Calculations on Cs2PtI2Br2 (Pmm2) with DFT-PBEsol (remark: doubtful) yield a direction-averaged hole mass mh (harmonic mean) of 2.855 mₑ.
With DD-r²SCANH, we obtain for a Te atom occupying a Br lattice site (TeBr) in Cs2SnBr2Cl4 (I4/mmm) (site fraction 1/8) a calculated electronic gap between occupied and empty levels of 3.027 eV, a cell spin magnetic moment of 1 μB and a maximum site-projected spin moment of 0.642 μB.